Calculated properties

[DFT-r2SCAN] Ni at the Σ7 (321) symmetric tilt boundary with a [-111] tilt axis in bcc molybdenum, segregant areal density 1.08 nm^-2 (remark: this method missed its lab check): most negative segregation energy among the sites, from the most stable site in bulk Mo (negative = attractive) = -1.35 eV
[DFT-r2SCAN] C diffusion along the coincidence interface of Mo(110) with TiN(001), matched at 12:10 surface cells, rotated by 26.2°, TiN strained by -1.9% and -4.1% (remark: this method missed its lab check; an idealized interface): ΔE_seg (reference: most stable solute site in bulk Mo, negative = segregation favored) = -2.68 eV